Relaxed structures from a DFT study of La on Hf's site next to interstitial Li in HfO2 (P21/c)

They can include metastable forms, forms that only their symmetry keeps from distorting, and reference structures, such as a clean host or a free molecule. Many lattices were held, and may come from another functional. Learned potentials proposed many of the starting structures, and made any amorphous part.

A supercell with the defect (47 Hf, 1 La, 1 Li and 96 O atoms, charge +2, net moment 2 μB), relaxed in HSE06:
145
Lattice="-4.2489 10.3633 -5.2169 4.2489 10.3633 5.2169 11.0918 -5.1816 -5.2374" pbc="T T T"
Hf 7.719 5.4 -8.935
O 6.154 6.536 -7.951
O 6.646 3.854 -7.742
O 6.641 9.041 -7.724
O 8.45 6.069 -7.052
O 8.492 0.871 -7.041
O 3.346 6.035 -6.996
O 8.431 11.187 -6.982
Hf 5.092 4.981 -6.768
Hf 5.072 10.138 -6.726
Hf 7.311 2.379 -6.333
Hf 2.174 7.551 -6.299
Hf 7.291 7.574 -6.315
O 3.95 3.427 -6.074
O 9.028 3.446 -6.053
O 9.032 8.631 -6.066
O 9.025 -1.715 -6.036
O 3.901 8.616 -5.995
O -1.206 8.651 -6.02
O 5.745 1.243 -5.36
O 0.649 6.414 -5.354
O 10.838 6.482 -5.36
O 10.845 -3.919 -5.347
O 10.798 1.21 -5.251
O 5.736 6.448 -5.335
O 0.607 11.621 -5.336
O 5.734 11.611 -5.323
O 10.843 11.616 -5.333
O 6.242 3.939 -5.157
O 1.113 9.107 -5.149
O 6.213 9.107 -5.119
O 8.014 1.745 -4.41
O 8.051 6.928 -4.436
O -2.162 12.108 -4.445
O 2.948 12.075 -4.411
O 8.03 12.12 -4.4
O 2.896 6.907 -4.284
Hf 9.744 -2.371 -4.152
Hf 4.712 2.765 -4.198
Hf 9.754 2.806 -4.153
Hf -0.474 7.993 -4.155
Hf 9.782 7.992 -4.166
Hf 4.672 13.181 -4.166
Hf 4.646 7.984 -4.138
Hf -0.439 13.138 -4.108
Hf 9.765 13.176 -4.141
Hf 6.93 5.398 -3.759
Hf 6.879 0.2 -3.713
Hf 1.761 5.297 -3.731
Hf 11.954 5.421 -3.691
Hf 1.724 10.577 -3.725
Hf 6.906 10.573 -3.723
Hf 11.983 10.573 -3.699
Hf 6.873 15.766 -3.697
Hf 11.87 0.221 -3.643
O 3.573 4.304 -3.481
O 8.615 9.513 -3.454
O 8.597 -0.866 -3.412
O 8.623 4.35 -3.45
O -1.714 9.477 -3.421
O 3.429 9.468 -3.384
O 3.492 14.672 -3.434
O 8.603 14.711 -3.444
O 0.216 6.443 -2.8
O 5.311 1.304 -2.737
O 10.378 1.352 -2.683
O 5.313 6.495 -2.729
O 10.407 6.528 -2.733
O 0.19 11.742 -2.721
O 5.329 11.723 -2.747
O 10.423 11.7 -2.731
O 5.298 16.874 -2.737
O 5.907 3.762 -2.579
O 0.551 9.164 -2.64
O 5.774 -1.36 -2.518
O 0.669 3.817 -2.519
O 10.9 3.847 -2.501
O 5.788 9.033 -2.519
O 10.902 9.03 -2.518
O 0.664 14.219 -2.512
O 5.795 14.209 -2.51
O 7.597 0.809 -1.796
O 2.529 0.937 -1.821
O 7.58 6.012 -1.815
O 12.71 6.053 -1.801
O 2.461 11.172 -1.785
O 7.598 11.201 -1.812
O 2.519 16.408 -1.812
Hf 4.474 4.883 -1.664
O 2.529 5.612 -1.59
Hf 4.275 10.301 -1.64
Hf 4.231 -0.224 -1.549
Hf -0.888 4.98 -1.522
Hf 9.341 4.969 -1.541
Hf 9.333 10.141 -1.55
Hf -0.951 10.176 -1.535
Hf -0.91 15.339 -1.505
Hf 4.233 15.326 -1.541
Hf 6.486 2.323 -1.086
Hf 1.267 2.376 -1.082
Hf 11.544 2.383 -1.081
Hf 6.444 7.537 -1.096
Hf 11.547 7.57 -1.09
La 1.442 7.678 -1.142
Hf 1.313 12.75 -1.078
Hf 6.482 12.751 -1.101
Hf 1.338 17.909 -1.045
O 3.026 3.579 -0.857
O 8.181 3.434 -0.835
O 13.282 3.436 -0.835
O 8.144 8.62 -0.835
O 3.063 13.795 -0.824
O 3.544 8.635 -0.702
O 4.832 6.326 -0.08
O 9.974 6.441 -0.126
O 4.905 11.601 -0.111
O 0.25 3.914 0.117
O 5.371 3.866 0.065
O 10.469 3.938 0.098
O 10.446 9.106 0.094
O 0.158 9.209 0.144
O 0.249 14.298 0.1
O 5.366 14.266 0.099
O 0.223 19.477 0.117
O 5.409 9.03 0.178
Li 3.103 5.487 0.353
O 7.156 6.902 0.786
O 12.274 6.926 0.802
O 2.055 12.085 0.802
O 7.204 12.099 0.786
O 2.071 17.256 0.802
O 2.147 6.879 0.982
Hf 8.894 7.975 1.066
Hf 3.758 13.163 1.078
Hf 3.835 8.01 1.279
Hf 6.04 5.37 1.54
Hf 6.036 10.645 1.56
O 2.631 4.357 1.747
O 2.607 9.509 1.809
O 7.7 9.487 1.797
O 2.606 14.662 1.806
O 4.472 6.503 2.548
O 4.431 11.696 2.509
O 4.93 9.048 2.771
Hf 3.327 10.156 3.719
